| Formula | Symmetry | Case | Functional | Remark | Result |
|---|---|---|---|---|---|
| D022 TaAl3 | I4/mmm | Ni substituting for Ta, 1 in 9 | r²SCAN-L | - | DOS near EF (about ±0.4 eV) 0.218 states/eV per atom |
| MoNiCu2 | P4mm | Co_Ni, 1/8 substitution | r²SCAN | - | DOS near EF (about ±0.4 eV) 0.626 states/eV per atom; spin polarization near the Fermi level -4.27 %; total magnetic moment per cell 2.033 Bohr magnetons; maximum atom-resolved spin moment 1.651 Bohr magnetons |
| Ga4N2AsSb | P-4m2 | Te_Sb, 1/4 substitution | r²SCAN+SOC | doubtful | ΔE_sub -0.20 eV |
| Bi3GaO6 | P21/c | - | r²SCAN | - | isotropic shear modulus μ (Hill approximation) 52.78 GPa; aggregate Young's modulus Y (VRH) 140.6 GPa; Voigt-Reuss-Hill Poisson ratio ν_VRH 0.332; longitudinal wave velocity of the polycrystalline aggregate 4.707 km/s; transverse wave speed cT in a polycrystalline solid 2.358 km/s |